Computed values

VPt2Al3 (space group R-3m) / r2SCAN meta-GGA / density 9.43 g/cc / energy relative to competing phases 26 meV per atom / cohesive energy 5.37 eV per atom / total density of states (TDOS) at E_F 0.31 per eV per atom
Al2CrTe4 (space group P-3m1, trigonal) / r2SCAN meta-GGA / density 4.72 g/cc / cohesive energy 3.30 eV per atom / total density of states (TDOS) at E_F 0.291 per eV per atom
Ta2NiO4Se2 (space group Pm, monoclinic) / r²SCAN+rVV10 / density 7.94 g/cc / energy relative to competing phases 108 meV per atom / cohesive energy 6.34 eV per atom / total density of states (TDOS) at E_F 0.22 per eV per atom
NiPdO3 (space group Cmmm, orthorhombic) / r2SCAN meta-GGA / density 6.98 g/cc / cohesive energy 4.22 eV per atom / total density of states (TDOS) at E_F 0.23 per eV per atom
BaCaPtAs2 (space group C2/m), no spin / r2SCAN meta-GGA / density 6.71 g/cc / cohesive energy 4.24 eV per atom / total density of states (TDOS) at E_F 0.202 per eV per atom
W3Re2B4C3 (space group P3m1) / r2SCAN meta-GGA / density 14.24 g/cc / energy relative to competing phases 10 meV per atom / cohesive energy 7.52 eV per atom / total density of states (TDOS) at E_F 0.18 per eV per atom
MgSn3As2Br2 (space group R-3m, rhombohedral) / r²SCAN+rVV10 / density 5.40 g/cc / energy relative to competing phases 45 meV per atom / cohesive energy 3.31 eV per atom / total density of states (TDOS) at E_F 0.21 per eV per atom
HfWO5 (space group Pnma, orthorhombic) / r²SCAN+rVV10 / density 8.20 g/cc / energy relative to competing phases 66 meV per atom / cohesive energy 7.11 eV per atom
tetrabromogermane (GeBr4) (space group P-1, triclinic), treated as non-magnetic / r²SCAN+rVV10 / density 3.88 g/cc / cohesive energy 2.66 eV per atom
Cr2NiIn (space group C2/m, monoclinic) / r2SCAN meta-GGA / density 7.66 g/cc / energy relative to competing phases 50 meV per atom / cohesive energy 3.57 eV per atom / total density of states (TDOS) at E_F 0.37 per eV per atom
CrRuSbO7 (space group P1, triclinic) / r²SCAN+U+rVV10 / density 5.82 g/cc / energy relative to competing phases 45 meV per atom
Ni3Pd5Se2 (space group P1) / r2SCAN meta-GGA / density 10.11 g/cc / energy relative to competing phases 117 meV per atom / cohesive energy 4.01 eV per atom / total density of states (TDOS) at E_F 0.77 per eV per atom
Os2HfGe (space group Fm-3m) / r2SCAN meta-GGA / density 17.06 g/cc / energy relative to competing phases 187 meV per atom / cohesive energy 6.93 eV per atom / total density of states (TDOS) at E_F 0.03 per eV per atom
Li7O2 (space group P21/m, monoclinic) / r2SCAN meta-GGA / density 1.21 g/cc / energy relative to competing phases 78 meV per atom / cohesive energy 3.10 eV per atom / total density of states (TDOS) at E_F 0.17 per eV per atom
TlAgZn2O4 (space group R-3m) / r2SCAN meta-GGA / density 7.61 g/cc / energy relative to competing phases 11 meV per atom / cohesive energy 3.49 eV per atom
AlSbF8 (space group C2/m, monoclinic) / r2SCAN meta-GGA / density 3.84 g/cc / energy relative to competing phases 27 meV per atom / cohesive energy 4.28 eV per atom
CoNiIn3 (space group C222, orthorhombic) / DFT-LDA / density 9.15 g/cc / energy relative to competing phases 69 meV per atom / total density of states (TDOS) at E_F 0.92 per eV per atom
Hg2Ni2O7 (space group Fd-3m, cubic) / r2SCAN meta-GGA / density 8.92 g/cc / energy relative to competing phases 147 meV per atom / cohesive energy 3.23 eV per atom / total density of states (TDOS) at E_F 0.34 per eV per atom
Nb2V4O9 (space group P31) / r2SCAN meta-GGA / density 5.51 g/cc / energy relative to competing phases 65 meV per atom / cohesive energy 6.40 eV per atom
UNb3 (space group P21/m, monoclinic) / r2SCAN meta-GGA / density 11.52 g/cc / energy relative to competing phases -3 meV per atom / cohesive energy 6.20 eV per atom / total density of states (TDOS) at E_F 1.23 per eV per atom
Y2Te2S (space group P-4m2, tetragonal) / r²SCAN+rVV10 / density 5.52 g/cc / energy relative to competing phases 107 meV per atom / cohesive energy 5.18 eV per atom
Ba2O(O2) (space group P4/nmm) / r2SCAN meta-GGA / density 5.79 g/cc / energy relative to competing phases 6 meV per atom / cohesive energy 4.87 eV per atom
Mn2BeSi3 (space group Amm2, orthorhombic) / r2SCAN meta-GGA / density 5.34 g/cc / energy relative to competing phases -18 meV per atom / cohesive energy 4.31 eV per atom
NiGaSbS4 (space group P4122) / r²SCAN+rVV10 / density 4.47 g/cc / energy relative to competing phases 102 meV per atom / cohesive energy 3.75 eV per atom
NaCaSb (space group Pnma, orthorhombic) / r2SCAN meta-GGA / density 3.52 g/cc / energy relative to competing phases -31 meV per atom / cohesive energy 2.87 eV per atom
Cu6In (space group P63/m, hexagonal) / r2SCAN meta-GGA / density 9.20 g/cc / energy relative to competing phases 41 meV per atom / cohesive energy 3.66 eV per atom / total density of states (TDOS) at E_F 0.26 per eV per atom
ZrTcZn4 (space group F-43m, cubic) / r2SCAN meta-GGA / density 8.56 g/cc / energy relative to competing phases -56 meV per atom / cohesive energy 3.30 eV per atom / total density of states (TDOS) at E_F 0.46 per eV per atom
CsMo2Br6Cl (space group I41/amd, tetragonal) / r²SCAN+U / density 4.46 g/cc / energy relative to competing phases 67 meV per atom
Mg3Au2Al5 (space group C2/m, monoclinic) / r2SCAN meta-GGA / density 5.51 g/cc / energy relative to competing phases 20 meV per atom
Y2ZnRuO6 (space group Pmmm, orthorhombic) / r2SCAN meta-GGA / density 6.09 g/cc / energy relative to competing phases 236 meV per atom / cohesive energy 5.72 eV per atom
KCN (space group P63mc) / r2SCAN meta-GGA / density 1.17 g/cc / energy relative to competing phases 196 meV per atom / cohesive energy 4.72 eV per atom [experiment: KCN (Fm-3m): density = 1520 kg/m³ (289 K)]
CoAl2Se4 (space group Pna21, orthorhombic) / r²SCAN+rVV10 / density 4.29 g/cc / energy relative to competing phases 6 meV per atom / cohesive energy 4.12 eV per atom